[r2SCAN] Zr6MnSn2 (P-62m, No. 189): elastic constant (C11) = 180 GPa, elastic constant (C12) = 72.9 GPa, elastic constant (C13) = 82.1 GPa, elastic constant (C33) = 109 GPa, elastic constant (C44) = 69.5 GPa